Calculated properties

InAl3As3Sb (space group Cm), (010) surface, 4.2 Å film | mBEEF | calculated band gap 2.07 eV
Mn₂AuC(112̄0) surface (space group No. 166), 5.8 Å thin film | HSE03 | calculated band gap 0.00 eV
RaAlSiH (space group No. 156) | DFT-HSE06 | calculated band gap 1.26 eV
CdSnZnO₃(010) surface (space group No. 11), 8.8 Å thin film | DFT-r2SCAN | calculated band gap 1.15 eV